zirconium niobium oxide ZrNbO<sub>4</sub> (C2/m, #12) / hybrid DFT (HSE06) / computed lowest direct band-gap energy E<sub>dir</sub>: 1.358 eV
AlB3As4 (R3m), (11-20) surface, 8.7 Å film / DFT (r2SCAN) / computed lowest direct band-gap energy E<sub>dir</sub>: 0.991 eV
potassium thallium selenide KTlSe<sub>3</sub> (Cmc2<sub>1</sub>, #36), (110) slab, film thickness 6.0 Å / DFT-PBEsol / computed lowest direct band-gap energy E<sub>dir</sub>: 1.472 eV
α-RuP<sub>4</sub>(010) surface, film thickness 11.6 Å / HSEsol / computed lowest direct band-gap energy E<sub>dir</sub>: 1.053 eV [measured: bulk RuP4 (r, CdP4 type, P21/c): band gap 0.38 eV (powder, 300 to 500 K, thermal gap, twice the resistivity activation energy, resistivity vs temperature)]